Simulation summary

Task: estimate the LDA result for trigonal TiSeS (P-3m1, no. 164).
Answer: density of states within about 0.2 eV of the Fermi level 0.288 states/eV per atom

Task: estimate the PET-OMat-S (machine-learned potential) result for Fe2Mn3Ni3 (Pmmm).
Answer: lowest optical phonon at the zone centre (negative if imaginary) 145.2 cm⁻¹

Task: estimate the MACE-MPA-0 (machine-learned potential) result for trigonal PdFe2Co (P3m1, no. 156).
Answer: energy of formation 0.10 eV/atom

Task: estimate the PBEsol result for monoclinic HfTiV2O8 (Cm, no. 8).
Answer: largest spin moment on one atom 0.651 μB

Task: estimate the PET-MAD-S 1.6 (machine-learned potential) result for orthorhombic In3AlP3Sb (Amm2, no. 38).
Answer: shear modulus (Hill average) 28.56 GPa, Young's modulus (Hill average) 74.05 GPa, Poisson's ratio (Hill average) 0.296, Vickers hardness (empirical estimate) 4.313 GPa, longitudinal speed of sound in a polycrystal 4.636 km/s and transverse speed of sound in a polycrystal 2.494 km/s

Q: What does r2SCAN give for rhombohedral RuCo (R-3m, no. 166) (remark: not the ground state)?
A: The net moment is 1.41 μB/atom.

Task: estimate the r2SCAN result for a 2D form of GeSn2S3Se3.
Answer: mean electron mass 0.33 m_e

Q: What does RPBE give for monoclinic GaScO3 (Cm, no. 8) (remark: doubtful: it includes the strain energy of another functional's geometry)?
A: The energy of formation is -2.40 eV/atom.